Calculated properties

formula	space group	system	experiment	theory	result
skutterudite LaFe$_{4}$As$_{12}$	-	-	saturation moment per atom 0.0071 μB (filled skutterudite, polycrystal)	r2SCAN	net magnetic moment μ 0.06 μ_B/atom
Rb$_{2}$GeS$_{3}$	C2/m	temperature: 300	-	Boltzmann equation in the hybrid HSE06	mean relative phonon linewidth at 300 K (BTE, HSE06) 8.40 %